bare Ru(0001) versus amorphous Al2O3 with 7.2 F per nm², initial uptake of tricarbonyl(2,3-dimethylbutadiene)ruthenium with no inhibitor, precursor at 10 Pa | transition-state theory on optB88-vdW//r2SCAN+rVV10 (no better than guessing on published processes) (remark: r2SCAN+rVV10 missed its lab check on sticking probabilities; first steps on ideal surfaces, not a film's selectivity; one patch of a glass that a learned potential made; the limits are for a further step that takes 1 s or no time; the slab has a lower form; this approach missed its lab check on selectivity; uptake on Ru(0001) may be too high) | lower bound of log₁₀(rA/rB) with A = Ru(0001) and B = fluorinated Al2O3 at 150 °C: 0.0 | maximum estimated log10 of the Ru(0001) to fluorinated Al2O3 uptake-rate ratio at 150 °C: 7.6